Computed values

* amorphous SiO<sub>2</sub> surface with 4.1 OH groups per nm², loss peak (mostly the symmetric C-H stretch of CH3 bonded to C) in the infrared difference spectrum (after less before, reacting groups only, field normal to the surface, 20 cm-1 line width) of the step O-H* + O-Ru(EtCp)* → (O)2Ru* + EtCpH (earlier: Ru(EtCp)(dmpd) binds at O-H and loses dmpd as Hdmpd; dmpd = 2,4-dimethylpentadienyl), 1.5 nm² cell: r2SCAN+rVV10 (remark: not checked against measurements; one small patch, and a learned potential made the glass; the product may have lower forms) per-cell reduction in infrared intensity I<sub>IR</sub>, from peak height as a single-line equivalent 5.9 km/mol